formula; symmetry; system; functional; result
Pd8Au2Te; #12; (110) facet, slab thickness = 7.8 Å; DFT (r2SCAN); "mean nearest-neighbour distance 2.702 Å; z_max − z_min of the slab's atomic positions 7.179 Å; min. internuclear distance 2.583 Å"
YbPb3; -; (111) slab, t ≈ 8 Å, outermost Pb atoms replaced with In; DFT-PBEsol; "mean nearest-neighbour distance 3.316 Å; out-of-plane distance between the outermost atoms 5.497 Å; nearest-neighbor distance between a substituted site and the rest of the film 3.364 Å"
V5Ru2Fe; #139; (100) facet, slab thickness = 6.2 Å; DFT (r2SCAN); "mean nearest-neighbour distance 2.480 Å; z_max − z_min of the slab's atomic positions 4.181 Å; min. internuclear distance 2.348 Å"
Pd2B; Pnnm; (110) surface, 6.9 Å film; DFT (r2SCAN); "mean nearest-neighbour distance 2.083 Å; z_max − z_min of the slab's atomic positions 5.956 Å; min. internuclear distance 2.047 Å"
MgZn2Te3; #20; (110) facet, slab thickness = 5.9 Å; hybrid DFT (HSE06); "mean nearest-neighbour distance 2.630 Å; z_max − z_min of the slab's atomic positions 4.892 Å; min. internuclear distance 2.588 Å"
MgTaIrZn; F-43m; (110) surface, 17.7 Å film; DFT (r2SCAN); "mean nearest-neighbour distance 2.664 Å; z_max − z_min of the slab's atomic positions 16.21 Å; min. internuclear distance 2.557 Å"
C14 Laves phase LuRe2; -; (10-10) facet, slab thickness = 9.2 Å; DFT (r2SCAN); "mean nearest-neighbour distance 2.702 Å; z_max − z_min of the slab's atomic positions 7.771 Å; min. internuclear distance 2.490 Å"
Fe2Co3Pt5; P4/mmm; (110) surface, 7.6 Å film; DFT-PBEsol; "mean nearest-neighbour distance 2.550 Å; z_max − z_min of the slab's atomic positions 5.615 Å; min. internuclear distance 2.513 Å"